## MgScNO in Pmma, #51
GGA-PBEsol results
polycrystalline transverse sound velocity: 4.299 km s⁻¹
elastic Debye temperature θ$_D$: 620.7 K